First-principles data

formula & case & functional & remark & decadic logarithm of the gas permeability coefficient in mol/(m s Pa), low-concentration limit, 25 °C, median of 5 model cells \\
\hline
amorphous SiO2 & one Ar atom & transition-state theory on r²SCAN+rVV10 & not checked against measurements; a learned potential made the glass; uncertain by an order of magnitude or more & -34.0 \\